{"formula": "β-Si3N4(0001) with 6.0 NH2 and 6.0 NH per nm², after adding 5.3 HCl per nm²", "case": "one impact of a neutral 50 eV Ar atom, incident along the normal, aimed at a point 0.1 Å from the highest Si atom, on a line that passes 1.22 Å from H 4.1 Å above the top and 0.33 Å from H 3.1 Å above the top, slab at 0 K", "xc": "r²SCAN molecular dynamics", "remark": "the total energy wasn't well conserved; one trajectory, not a mean", "largest recoil energy imparted to any one silicon atom of the target [eV]": 1.42, "largest recoil energy imparted to any one nitrogen atom of the target [eV]": 18.32, "largest recoil energy imparted to any one hydrogen atom of the target [eV]": 4.28, "largest recoil energy imparted to any one chlorine atom of the target [eV]": 4.29}